Simulation summary

With r²SCAN+rVV10, we obtain for BaBeSiO₄ (P6₃, hexagonal) a theoretical band gap of 5.2 eV.
Calculations on BaLa2Ga2As4 (P-1) with r²SCAN yield a formation energy of -1.2 eV/atom.
With the RPA on the spins' coupling (on r²SCAN+U's orbitals), we obtain for CuMn(CO₃)₂ (P1̄, triclinic) a RPA energy gain of ferromagnetic over antiparallel alignment of -13 meV per magnetic atom.
Calculations on Fe₂₁Ti₉O₄₀ (P1, triclinic) with r²SCAN+U yield a formation energy of -2.2 eV/atom.
With r²SCAN, we obtain for Ba₅CuC₂O₂ (C2/m, monoclinic) a density of 5.04 g/cc, an energy above the lowest-energy combination of other phases of 85 meV atom⁻¹, a cohesive energy (E_coh) of 4.57 eV/atom and a Fermi-level density of states of 0.33 per eV per atom.
With r²SCAN, we obtain for Al₃NbO₆ (P1, triclinic) a density of 4.73 g/cc, an energy above the lowest-energy combination of other phases of 95 meV atom⁻¹ and a cohesive energy (E_coh) of 6.46 eV/atom.
Calculations on Sr₃Sc₃Sb₄ (C2/m, monoclinic) with r²SCAN yield a formation energy of -1.0 eV/atom.
Calculations on Zn3Sn3P4 (P-421m) with r²SCAN+rVV10 yield an average volume per atom of 23 Å³/atom.